[r²SCAN+rVV10, with independent particles] La4Ni3Sb8 [I-42m]: film's extinction coefficient k at 365 nm = 2.10, film's refractive index n at 365 nm = 2.63
[Boltzmann equation in r²SCAN, with Lu's mass set to 40] LuAP perovskite, temperature: 300, mass of: Lu, mass: 40.0: share of the lattice thermal conductivity that is tunnelling between modes at 300 K by the Boltzmann equation in r2SCAN, with one element's mass changed = 5.00 %, share of the heat-carrying phonons' scattering that is by four-phonon collisions at 300 K by the Boltzmann equation in r2SCAN, with one element's mass changed = 5.0 %, free path beyond which half of the heat is carried at 300 K by the Boltzmann equation in r2SCAN, with one element's mass changed = 42.0 nm, lattice thermal conductivity along a at 300 K by the Boltzmann equation in r2SCAN, with one element's mass changed = 12.28 W/(m K), lattice thermal conductivity along b at 300 K by the Boltzmann equation in r2SCAN, with one element's mass changed = 14.44 W/(m K), lattice thermal conductivity along c at 300 K by the Boltzmann equation in r2SCAN, with one element's mass changed = 14.03 W/(m K)
[r²SCAN] Hg5Tm [Cmmm] (remark: 4f moments left out): net magnetic moment = 0.0 μB per atom
[r²SCAN+rVV10] yttrium oxyorthogermanate(11-1) surface [C2/c]: surface energy = 1.4 J/m²
[r²SCAN] Zn6VO16P3 [P1]: bulk modulus = 73 GPa
[r²SCAN] KScC2O6 [R-3]: formation energy = -2.3 eV per atom
[r²SCAN] RuNiBa2O6 [P6_3/mmc]: largest atomic moment = 1.37 μB, magnetisation = 0.00 T, size of the spin polarisation at Fermi level = 0.00 %, lead of parallel spins over the best other order = -13 meV per magnetic atom
[r²SCANh, of the electrons alone, at long wavelengths] CsAgN2O6 [C2/m]: birefringence = 0.117, refractive index = 1.584
[r²SCAN+rVV10] Al2MgSe2S2 [R-3m]: formation energy = -1.3 eV per atom
[r²SCAN+D4] La2Ge2Se [R-3m]: shear modulus = 27 GPa, Young's modulus = 71 GPa
[r²SCAN] V5TaC4 [C2/m]: volume = 11 Å³ per atom
[G0W0@r²SCAN] Bi3Te2Se2 [C2/m]: lifetime of electrons at 2 eV by G0W0 = 5.1 fs, inelastic mean free path of electrons at 2 eV by G0W0 = 2.7 nm, inelastic mean free path of electrons at 5 eV by G0W0 = 2.2 nm, lifetime of holes at 2 eV by G0W0 = 16.5 fs, inelastic mean free path of holes at 2 eV by G0W0 = 5.3 nm
[r²SCAN] niobium disilicide [Cmcm]: root-mean-square Fermi velocity = 5.05 10⁵ m/s, plasma frequency along a = 4.31 eV, plasma frequency along b = 3.63 eV, plasma frequency along c = 4.45 eV
[r²SCAN+rVV10] WSrN3 [P2_1/c]: shear modulus = 46 GPa, Young's modulus = 118 GPa
[r²SCAN] SrNd2O4 [Fd-3m]: density = 5.59 g/cm³, energy above competing phases = 52 meV/atom
[HSE06+D3] magnesium bromide [Ibam]: formation energy = -1.5 eV per atom [expt.: MgBr2 (P-3m1): formation enthalpy = -519 kJ/mol (298 K)]